Computed values

Q: What does HISS give for lithium interstitial near the heterointerface of an amorphous Al$_{2}$O$_{3}$ film on amorphous InGa$_{3}$Zn$_{2}$O$_{8}$ (0.6 Å into the amorphous Al2O3 from interface 2, bonded to 1 Al + 5 O at charge +1, Fermi level at the VBM of amorphous InGa3Zn2O8, against bcc Li) (remark: one site in one model; a hybrid's energy for a metal is a doubtful reference; not checked against measurements)?
A: The ΔE$_{f}$, charge state +1 is -4.75 eV.

Task: estimate the HSE06 (relaxed in HSE06) result for oxygen interstitial (O_i) in a-In-Ga-Zn-O with In:Ga:Zn = 2:1:2 (at a site where it rests at charge 0 as a peroxide ion, with O bonded to Ga at 1.93 Å, In at 2.32 Å, In at 2.50 Å, and O bonded to Ga at 1.99 Å, Zn at 2.05 Å, Fermi level at the conduction band minimum, against ½O2) (remark: a learned potential made the glass; not checked against measurements, and a related check on crystals missed; one site in one model; includes a lasting rearrangement of the glass).
Answer: ΔE$_{f}$ (charge -1) 0.53 eV and ΔE$_{f}$ (charge -2) -0.69 eV

Q: What does HSE06 give for one H₂O impurity, intact or dissociated to a hydroxyl pair, in a-Ga-Zn-O (Ga:Zn = 1:2) (at a site beside a void where it rests at charge 0 as two hydroxyls, with O bonded to Ga at 1.90 Å, Zn at 2.03 Å, Zn at 2.44 Å, and O bonded to Zn at 1.99 Å, Zn at 2.05 Å, Zn at 2.36 Å, Fermi level at the conduction band minimum, against water vapour) (remark: a learned potential made the glass; not checked against measurements, and a related check on crystals missed; without dispersion; one site in one model)?
A: The ΔE$_{f}$ (charge 0) is -0.60 eV.

Task: estimate the HSE06 result for interstitial O near the interface of SiO2 on the polar faces of GaN (0.1 Å into the GaN from interface 1, the Ga face, (0001), of GaN against SiO2, bonded to 2 Si at charge 0, bonded to 2 Ga at charge -2, Fermi level at the VBM of GaN, against O2 molecules) (remark: one site in one model; not checked against measurements).
Answer: ΔE$_{f}$, charge state -1 2.25 eV and ΔE$_{f}$, charge state -2 4.43 eV

Q: What does r2SCAN give for interstitial H near the HfO$_{2}$/Ge(001) interface (0.2 Å into the Ge from interface 1, the upper (001) face of Ge against HfO2, bonded to 1 O at charge +1, bonded to 1 O at charge -1, Fermi level at the VBM of Ge, against H2 molecules) (remark: one site in one model; its rebonding leaves an atom further out short of a bond; not checked against measurements)?
A: The ΔE$_{f}$, charge state 0 is 1.03 eV.

Task: estimate the RPBE//rev-vdW-DF2 result for NiCl adsorbed on Ni-terminated δ-Ni2Si(100) (axes b < a < c) precovered with 22.9 Ni per nm² (periodic surface cell of 1.05 square nanometres) (remark: the same calculation in rev-vdW-DF2 missed its lab check on clean surfaces).
Answer: energy of formation from Ni(s), HCl(g) and H$_{2}$(g) -1.09 eV and E$_{ads}$ − E$_{ads}$(clean surface), positive if weaker -0.06 eV

Task: estimate the optB88-vdW//rev-vdW-DF2 result for OOH on Ru(0001) with 5.9 preadsorbed C$_{2}$H$_{5}$ per nm² (periodic surface cell of 1.02 square nanometres) (remark: the same calculation in rev-vdW-DF2 missed its lab check on clean surfaces; an adsorbed state may be short-lived).
Answer: formation energy referenced to gas-phase H$_{2}$O and H$_{2}$ 3.18 eV

Task: estimate the RPBE//rev-vdW-DF2 result for Al(CH3) adsorbed on Rh(100) (remark: the same calculation in rev-vdW-DF2 missed its lab check).
Answer: energy of formation from Al(s), CH$_{4}$(g) and H$_{2}$(g) -1.30 eV

Task: estimate the RPBE//rev-vdW-DF2 result for AlClI$_{3}$ on the (001) face of Al/Cu-terminated η2-CuAl in the b < c < a setting (remark: the same calculation in rev-vdW-DF2 missed its lab check).
Answer: formation energy ΔE$_{f}$ with respect to solid aluminum and gaseous HCl, HI and H$_{2}$ -5.33 eV

Task: estimate the optB88-vdW//rev-vdW-DF2 result for OOH on Me-amd-precovered Ir(111) (2.5 Me-amd/nm²) (1.61 nm² cell, Me-amd: N,N'-dimethylacetamidinate) (remark: the same calculation in rev-vdW-DF2 missed its lab check on clean surfaces; an adsorbed state may be short-lived).
Answer: formation energy referenced to gas-phase H$_{2}$O and H$_{2}$ 2.80 eV

Task: estimate the HSE06 result for In_As near the HfO$_{2}$/In-terminated InAs(001) interface (5.0 Å into the InAs from interface 2, the lower cation-terminated (001) face of InAs against HfO2, at a site bonded to 4 In, Fermi level at the VBM of InAs, against tetragonal In and grey As) (remark: one site in one model; a hybrid's energy for a metal is a doubtful reference; not checked against measurements).
Answer: ΔE$_{f}$, charge state +2 2.42 eV, ΔE$_{f}$, charge state +1 2.34 eV, ΔE$_{f}$, charge state 0 2.51 eV, ΔE$_{f}$, charge state -1 2.98 eV and ΔE$_{f}$, charge state -2 3.77 eV

Task: estimate the r²SCAN+rVV10//rev-vdW-DF2 result for SiH$_{2}$I on Si-terminated tetragonal MoSi$_{2}$(112) with 14.5 preadsorbed F atoms per nm² (periodic surface cell of 1.24 square nanometres) (remark: the same calculation in rev-vdW-DF2 missed its lab check on clean surfaces; the surface itself rearranges; the layer rearranges into a higher form than its reference, and a lower one may exist; the layer has a lower arrangement that the search missed; may include a further rebuilding of the surface).
Answer: formation energy w.r.t. SiH$_{4}$(g) + HI(g) + H$_{2}$(g) -1.04 eV and E$_{ads}$ − E$_{ads}$(clean surface), positive if weaker 0.78 eV